Within r2SCAN, Ti2AuZn (Pmmm) is found to have a zz component of the Ti electric-field-gradient tensor in its principal axis system of 2.17 ×10²¹ V/m², a Ti quadrupolar asymmetry parameter η_Q of 0.09, a Ti NQCC (absolute value) of 13.0 MHz, a max. NQR freq. (Ti) of 2.78 MHz, a zz component of the Zn electric-field-gradient tensor in its principal axis system of -4.81 ×10²¹ V/m² and a Zn quadrupolar asymmetry parameter η_Q of 0.12.